First-principles data

Ti(CO₃)₂ (space group P2₁/c), element: Ti by r2SCAN, initial state alone → mean initial-state Ti 2p3/2 core-level binding energy 454.48 eV, site-to-site spread (max − min) of Ti 2p3/2 binding energies in the initial-state approximation 0.00 eV